hydroxyl-covered (-111) face of monoclinic-phase HfO2 with 2.3 singly coordinated and 2.3 bridging OH species per nm², reaction C4H9S* → C4H8 + S* + H* at a full inhibitor layer of butanethiol (bound by BuSH + OH* → C4H9S* + H2O; 3.8 per nm²), 1.31 nm² supercell / transition-state theory on rev-vdW-DF2//r2SCAN+rVV10 (remark: r2SCAN+rVV10 missed its lab check on layers' densities and losses; the loss may only thin the layer; with estimated vibrations) / log₁₀ of the net reaction rate per surface site (s⁻¹) at 150 °C, side reactions ignored: -16.5 / log₁₀ of the net reaction rate per surface site (s⁻¹) at 250 °C, side reactions ignored: -10.9 / log₁₀ of the net reaction rate per surface site (s⁻¹) at 350 °C, side reactions ignored: -7.0 / log₁₀ of the net reaction rate per surface site (s⁻¹) at 450 °C, side reactions ignored: -4.2